We ran PBEsol ΔSCF on r2SCAN geometries on the point defect W(Zr) in m-ZrO2 (charge +2, atom: Zr with 7 O at 2.04 to 2.22 Å, 4.0 Å from the defect) (remark: such values missed their lab check, which had only other elements) and found that its Zr 3d XPS chemical shift relative to the defect-free host is 0.47 eV.